Calculated properties

crystal & space group & functional & mean distance from the Rb site to its 8 nearest neighbours [Å] \\
\hline
RbLiCdO$_2$ & C2/m, #12 & r2SCAN & 3.024 \\